First-principles data

Within HSE06, Hf on Al's site next to Hf on Al's site in wurtzite AlN (space group P63mc) (charge 0, spin 1, about Cs symmetry, nucleus: Al with 4 N at 1.84 to 1.90 Å, 3.19 Å from the atom with the most spin, mean of 2 alike) (remark: the ground state is unsure; the isotropic part lacks core polarization) is found to have a smallest-magnitude principal value of the ²⁷Al hyperfine tensor of 20.6 MHz, an intermediate-magnitude principal component of A(²⁷Al) of 20.7 MHz and a largest-magnitude principal value of the ²⁷Al hyperfine tensor of 24.6 MHz.